Calculated properties

compound, symmetry, theory, result
InAsSe, "Pnma, No. 62", GW (G0W0 from r2SCAN), computed least direct gap 1.46 eV; quasiparticle weight at valence top 0.76; quasiparticle weight at conduction bottom 0.78; computed band gap with spin-orbit coupling 1.43 eV; computed least direct gap with spin-orbit coupling 1.45 eV
Pt11Al5, "P2/m, No. 10", r2SCAN, shear modulus 94.5 GPa; Young's modulus 250 GPa; Poisson ratio 0.32; density 16.2 g/cm³; hydrostatic bulk modulus 232 GPa; universal anisotropy index 0.33
BaSr2Ge3O9, "P-1, No. 2", r2SCAN, distance to the next valence band 0.17 eV
Rb2YGaBr6, "P2_1/c, No. 14", r2SCAN+rVV10 shifted to the HSE06 gap, refractive index at long wavelengths 1.87; electronic permittivity 3.49; refractive index at 589 nm 1.93; birefringence at long wavelengths 0.019; birefringence at 589 nm 0.021; Abbe number 19